First-principles data

Task: estimate the transition-state theory on r²SCAN+rVV10 result for the reaction [C3H7O]* + Mo(CO)6 → [C3H7O]Mo(CO)5* + CO at a full inhibitor layer of isopropanol (bound by iPrOH → C3H7O* + ½ H2; 4.0 per nm²) on bare W(110) surface (1.48 nm² surface unit cell, gas-phase pressure of 10 Pa) (remark: not checked against measurements; from a constrained structure, not a true saddle; the top may be a constrained point on the way into the layer; with estimated vibrations).
Answer: log10 of the net rate per site in s⁻¹, ignoring competing reactions (150 °C) -15.5, log10 of the net rate per site in s⁻¹, ignoring competing reactions (250 °C) -13.0 and log10 of the net rate per site in s⁻¹, ignoring competing reactions (350 °C) -11.2

Q: What does LAK on r²SCAN geometries give for a Zn atom (bonded to 4 O; to 5 O without the defect; 3.61 Å from the defect) at an O vacancy holding two H (charge 0; as two H on metals; the missing O was bonded to 3 In and 1 Zn; nearest metals In at 2.0 Å, In at 2.5 Å, Zn at 2.5 Å, In at 2.7 Å and In at 2.8 Å) in a-InGaZnO (In:Ga:Zn = 5:1:3) (remark: such values missed their lab check; a learned potential made the glass; includes a lasting rearrangement of the glass)?
A: The quadrupole coupling C_Q of ⁶⁷Zn is 33.1 MHz.

Q: What does rev-vdW-DF2 give for ring opening of adsorbed cyclo[C(CHC)CHCHCHCH] to CHCHCHC(CH)CHC* on Rh(111) (remark: this method missed its lab check)?
A: The activation barrier from the adsorbed reactant is 1.17 eV.

Q: What does transition-state theory on r²SCAN+rVV10 give for the reaction C2H2(g) → C2H2* (addition to dangling bonds; one C atom bonds to the bare site) at a bare Si atom on 4H-SiC(0001) that is otherwise covered with H (adjacent Si-H group, surface supercell of 0.98 nm²) (remark: this method missed its lab check on barriers)?
A: The log10 of the rate of crossing the barrier in s⁻¹ (from the gas at 1 Torr, per free site, 1100 °C) is 4.3, the log10 of the rate of crossing the barrier in s⁻¹ (from the gas at 1 Torr, per free site, 1350 °C) is 4.4 and the log10 of the rate of crossing the barrier in s⁻¹ (from the gas at 1 Torr, per free site, 1600 °C) is 4.4.

Task: estimate the r²SCAN+rVV10 result for the band of the rock of CH3 bonded to Si (mixed with the antisymmetric Si-C stretch of CH3 bonded to Si; the 4th highest in wavenumber of 4 such; one mode per cell) at the reacting site after the step N-H* + SiMe3(NMe2) → N-SiMe2(NMe2)* + CH4 on β-Si3N4(0001) with 6.0 NH2 and 6.0 NH per nm² (1.5 nm² cell) (remark: the product may have lower forms).
Answer: share of the named motion in the band 50 %

Q: What does r²SCAN-D4//ωB97X-D3(BJ) give for the gas-phase dissociative ionization e⁻ + AlMe2(O2CH) → AlMe2⁺ + O2CH + 2 e⁻ (remark: not checked against measurements)?
A: The thermochemical threshold energy at 0 K is 11.92 eV.

Q: What does HSE06 ΔSCF give for an O atom (bonded to 3 Hf at 1.98 to 2.10 Å; 1.7 Å into the amorphous HfO2 from the SiO2/HfO2 interface nearest the channel's lower face) in a stack of HfO2/SiO2 on Si(001) (model 2) (remark: atoms' shifts narrowly missed their lab check; one small model of the interface; includes this model's interface dipole)?
A: The core-level O 1s binding-energy shift (relative to the mean line inside the amorphous SiO2 on the channel's upper face) is -1.89 eV.

Task: estimate the HSE06 ΔSCF on r²SCAN+rVV10 geometries result for a C atom (bonded to H and 2 C) of gaseous (hexafluoroacetylacetonato)(vinyltrimethylsilane)copper (Cu(hfac)(vtms)) (isolated molecule) (remark: its lab check passed, but lacked some of these elements).
Answer: core-level C 1s binding energy (from the vacuum level, calibrated to one measured line) 290.73 eV and core-level C 1s binding-energy shift (relative to C bonded to 4 H in gaseous CH4) -0.11 eV

Q: What does HSE06 on r²SCAN geometries give for an In atom (bonded to 5 O; 2.15 Å from the defect) at an O vacancy (charge 0; the missing O was bonded to 4 In; nearest metals In at 1.9 Å, In at 2.1 Å, In at 2.2 Å, Ga at 3.3 Å and In at 3.6 Å) in amorphous oxide of In and Ga in the atomic ratio 1:2 (remark: such values missed their lab check, which had only other elements; a learned potential made the glass)?
A: The quadrupole coupling C_Q of ¹¹⁵In is -162 MHz.

Q: What does PBE0-D3(BJ) give for the gas-phase reaction Cd(OtBu)2 → Cd(OH)(OtBu) + Me2C=CH2?
A: The magnitude of the transition state's imaginary frequency is 1498 cm-1, the C-H distance in the transition state (breaking bond) is 1.510 Å, the O-C distance in the transition state (breaking bond) is 1.734 Å and the O-H distance in the transition state (forming bond) is 1.143 Å.

Task: estimate the r²SCAN ΔSCF result for the F_O-V_O associate in baddeleyite-type HfO₂ (charge +1, on the O site with 4 Hf at 2.14 to 2.25 Å and the O site with 3 Hf at 2.04 to 2.14 Å, atom: O with 4 Hf at 2.12 to 2.29 Å, 2.5 Å from the defect) (remark: such values missed their lab check).
Answer: core-level O 1s binding-energy shift (relative to the same site in the perfect crystal) 0.39 eV, core-level O 1s binding-energy shift (relative to the mean over O's sites in the perfect crystal) 0.64 eV, initial-state part of the O 1s shift (relative to the same site in the perfect crystal) 0.48 eV and final-state (screening) part of the O 1s shift (relative to the same site in the perfect crystal) -0.09 eV

Q: What does r²SCAN+rVV10 give for a single H₂S molecule on suspended graphene with a one-ring hexavacancy whose 6 edge carbons are substituted by oxygen (activated complex for permeation) (remark: within the noise)?
A: The harmonic wavenumber of the guest with the sheet held still (8th highest mode) is 93 cm-1.

Task: estimate the r2SCAN result for the point defect Scᵢ in diamond cubic Si (total magnetic moment 2 μB for q = +1 and 3 μB for q = 0) (remark: the spin is unsure; from an extrapolated curve; such barriers missed their lab check, and real ones can be far lower).
Answer: classical capture barrier from the configuration-coordinate curves (electron capture at charge +1) 0.13 eV and classical capture barrier from the configuration-coordinate curves (hole capture at charge 0) 1.74 eV

Task: estimate the LAK on r²SCAN geometries result for an O atom (bonded to 4 In; 3.43 Å from the defect) at an O vacancy (charge +2; the missing O was bonded to 3 In and 1 Zn; nearest metals Zn at 2.3 Å, In at 2.3 Å, In at 2.4 Å, In at 2.7 Å and Zn at 3.1 Å) in a-InGaZnO (In:Ga:Zn = 10:1:1) (remark: such values missed their lab check; a learned potential made the glass; the sign means little, as η is near 1).
Answer: quadrupole coupling C_Q of ¹⁷O 1.55 MHz

Task: estimate the r²SCAN-D4//ωB97X-D3(BJ) result for the electron-attachment-induced fragmentation of vapor-phase CHFI₂ into CHI₂⁻ and neutral F (remark: not checked against measurements).
Answer: thermochemical threshold energy at 0 K 2.52 eV

Q: What does PBEsol on r²SCAN+rVV10 geometries give for a slab model of the orthorhombic Pca21 ZrO₂ (111) surface (free-standing, 8 cation layers) (polar c axis, F⁻ adsorption on the positive face and F-for-O substitution on the negative face, 1 of each per 46 Å² surface cell) (remark: not checked against measurements)?
A: The surface energy (mean of both faces, relative to the crystal and free HF and H2O at 0 K) is 0.8 J/m², the energy relative to the bulk monoclinic (P21/c) phase and free HF and H2O at 0 K is 190.5 meV per cation, the energy of the crystal that it was cut from relative to the bulk monoclinic (P21/c) phase is 52.3 meV per cation, the energy change from the bare film (per pair of charges put on the faces, taking up HF and giving off H2O, negative if favorable) is -3.444 eV and the vacuum level at the polarization's positive face minus that at its negative face is 0.24 eV.

Task: estimate the PBEsol result for the S adatom on the (111) surface of Ag [Fm-3m] (unreconstructed vicinal (332), close-packed B-type steps (triangular microfacet), terrace width 13.2 Å, one S per 8.6 Å of step length, S in an fcc site at the step, bound to 2 step-edge and 1 terrace Ag) (remark: not checked against measurements).
Answer: energy relative to its best terrace site -0.12 eV

Q: What does scalar-relativistic r²SCAN give for the strontium–lutetium neutral-atom pair in isolation (lowest unrestricted SCF solution located)?
A: The expectation value of S² (0.8 Å apart) is 0.76, the expectation value of S² (0.9 Å apart) is 0.76, the expectation value of S² (1 Å apart) is 0.75, the expectation value of S² (1.1 Å apart) is 0.75, the expectation value of S² (1.2 Å apart) is 0.75 and the expectation value of S² (1.3 Å apart) is 3.76.

Q: What does B2GP-PLYP-D3(BJ)//ωB97X-D3(BJ) give for gaseous TaOI (name: iodooxotantalum) (remark: not checked against measurements; a ground state's spin is unsure)?
A: The vertical ionization energy is 7.70 eV, the adiabatic ionization energy is 7.55 eV and the adiabatic electron affinity is 1.88 eV.

Q: What does rev-vdW-DF2 give for the S_Mo defect in freestanding single-layer 2H-MoS₂ at +4% biaxial strain (remark: not checked against measurements)?
A: The formation energy when neutral (from α-S and bcc Mo) is 5.07 eV, the formation energy when neutral (Mo-rich) is 6.34 eV and the formation energy when neutral (S-rich) is 2.53 eV.

Q: What does r²SCAN+rVV10 give for the etch step *RuO2 + *O → RuO3(g) (the Ru is an adatom, and takes O from the terrace) on O-covered Ru(0001) (4.0 O atoms per nm² on the terrace) (1.01 nm² slab cell)?
A: The Ru-O distance at the transition state (a bond that the reaction forms) is 2.19 Å, the Ru-O distance at the transition state (a bond that the reaction breaks, shortest of 3) is 2.00 Å, the Ru-O distance at the transition state (a bond that the reaction breaks, longest of 3) is 2.61 Å and the lower bound on the transition state's imaginary frequency is 128 cm-1.

Q: What does CCSD(T)//PBE0-D3(BJ) give for the gas-phase reaction LaEt3 + NH3 → LaEt2(NH2) + C2H6 (remark: not checked against measurements)?
A: The reaction enthalpy at 298 K is -111.0 kJ/mol.

Task: estimate the DD-r²SCAN result for the point defect V_O in alpha-quartz O₂Si [P3₂21] (total magnetic moment 0 μB for q = 0 and 1 μB for q = -1) (remark: the same atoms are lower as another defect; such values missed their lab check).
Answer: vertical photoionization energy (electron release from charge -1) 3.02 eV and vertical emission energy if radiative (hole capture at charge -1) 7.56 eV

Task: estimate the HSE06 ΔSCF on r²SCAN+rVV10 geometries result for a C atom (in C5HF6O2; bonded to H and 2 C) of reacted hexafluoroacetylacetone (enol) (split into C5HF6O2 (on In and Zn) and H (on O)) on bare amorphous InGaZnO₄ substrate (surface coverage 0.86 nm⁻²) (remark: not checked against measurements; one small patch, and a learned potential made the glass; other products may be lower).
Answer: core-level C 1s binding-energy shift (relative to C bonded to H and 2 C in gaseous Hhfac) -0.73 eV